Computed values

monoclinic ReMo2S3Se2Te (space group Cm, monoclinic); rVV10 (remark: doubtful: the cell and its end members may not have kept one structure); enthalpy of mixing ΔH_mix from the Cm end members Mo3S3Se2Te and Re3S3Se2Te 24.34 meV/atom